formula & system & method & remark & optical effective mass for E ∥ c (pure host, rigid bands, equal electron count) [m₀] & conductivity effective mass perpendicular to c (pristine host, rigid-band model, same electron density) [m₀] \\
\hline
P6₃mc phase of ZnO with 1.39% of its zinc atoms replaced by yttrium (5.9×10²⁰ cm⁻³) & neutral dopants on a regular lattice, r2SCAN cell of the dopant-free crystal, SOC off & LAK on r²SCAN geometries & the same calculation in HSE06 missed its lab check & 0.389 & 0.403 \\
anatase TiO$_2$:W (I41/amd) with W_Ti on 6.25% of Ti sites, 1.8×10²¹ cm⁻³ & neutral dopants on a regular lattice, r2SCAN cell of the dopant-free crystal, SOC off & TASK on r²SCAN geometries & the same calculation in HSE06 missed its lab check & 20.8 & 0.995 \\
wurtzite CdS (P63mc) with Br on 2.78% of the S sites (5.5×10²⁰ cm⁻³) & periodic array of neutral dopants, at the undoped r2SCAN+rVV10 lattice, no spin-orbit coupling & LAK on r²SCAN geometries & the same calculation in HSE06 missed its lab check & 0.364 & 0.393 \\